DFT results

tetragonal Ca$_2$ZrTiO$_6$ (I4/m), on the lattice of Sr2ZrTiO6
functional: PBE+U
calculated smallest direct gap: 3.038 eV

InAlO3 (R-3c), on the lattice of LaAlO3
functional: HSE06@PBE
calculated electronic band gap: 3.1 eV

rhombohedral Sr$_2$N (strontium subnitride) (R$\bar{3}$m)
functional: r2SCAN meta-GGA
formation energy: -0.7 eV per atom

3C-gallium(III) phosphide
functional: revPBE
average electron effective mass: 0.10 m_0
lab value: electron mass 0.34 m_e (minimum on [100] axis, liquid-helium temperature)